Calculated properties

crystal, space group, case, method, formation energy per atom [eV/atom]
AgAlTe1.792S0.208, I-42d, random alloy, r2SCAN+rVV10, -0.44
GaPoBr, P21/c, -, r2SCAN+rVV10, -0.56
La2Sb0.5Bi0.5, I4/mmm, chemically disordered alloy, r2SCAN+rVV10, -1.01
CaCu2O3, Pmmn, -, r²SCAN, -1.57
SnTe0.733As0.267, Fm-3m, chemically disordered alloy, r2SCAN+rVV10, -0.20
Hg0.743Zn0.257Te, F-43m, random alloy, r2SCAN+rVV10, -0.25
LaSc0.5Pd0.5O3, Pnma, chemically disordered alloy, r²SCAN, -2.99
Mn2FeMoO6, P1, -, r2SCAN+U, -1.91